Simulation summary

When Ca3Sn2Sb2Te2 [P-3m1] is calculated with r2SCAN+rVV10, the theoretical electronic band gap is 0.32 eV.
When IrVO4 [P21/c] is calculated with HSE, the theoretical electronic band gap is 0.88 eV.
When Cs2NaSb [P63/mmc] is calculated with HSE06+D3, the theoretical electronic band gap is 1.22 eV.
When Ba2MgS3 [Pnma] is calculated with HSE, the theoretical electronic band gap is 3.24 eV.